Simulation summary

Mg3IrO6 (space group No. 14) / DFT-r2SCAN / maximum local magnetic moment 1.10 Bohr magnetons / μ_0M 0.00 T / magnetic energy difference ΔE = E_other − E_FM (lowest-energy other order) -74 meV per magnetic atom
CaIn2TiO6 (space group No. 146) / DFT-r2SCAN / heat of formation -2.56 eV atom⁻¹
Ba4La2HfTi5H6O12 (space group No. 164) / DFT-r2SCAN / cell volume per atom 13.2 Å3/atom
Ba2CaRuSb3 (space group No. 64) / DFT-r2SCAN / maximum local magnetic moment 0.90 Bohr magnetons / μ_0M 0.00 T / magnetic energy difference ΔE = E_other − E_FM (lowest-energy other order) -24 meV per magnetic atom
Mg5Be7As8 (space group C2/m) / r²SCAN+rVV10 / incompressibility 79 GPa
CoPdZrO6 (space group No. 14) / r²SCAN+U / maximum local magnetic moment 0.83 Bohr magnetons / μ_0M 0.00 T / magnetic energy difference ΔE = E_other − E_FM (lowest-energy other order) -3 meV per magnetic atom
Ag2SnTe3 (space group P-3m1) / r²SCAN+rVV10 / cell volume per atom 30.3 Å3/atom
lutetium nickelate perovskite (space group No. 14) / r²SCAN+U / density ρ 9.10 g/cm^3 / E_hull (compound itself excluded from the hull) -5 meV per atom